{"formula": "RbPrTe2", "sg": "R-3m", "xc": "r²SCAN", "E_f [eV atom⁻¹]": -1.73}
{"formula": "Ti3SbO2", "sg": "P-3m1", "xc": "WC", "remark": "doubtful: it includes the strain energy of another functional's geometry", "E_f [eV atom⁻¹]": -1.68}
{"formula": "TiCuSi", "sg": "P63/mmc", "xc": "HSE06", "E_f [eV atom⁻¹]": -0.50}
{"formula": "CoPt2Fe", "sg": "P4/mmm", "xc": "r²SCAN", "E_f [eV atom⁻¹]": -0.24}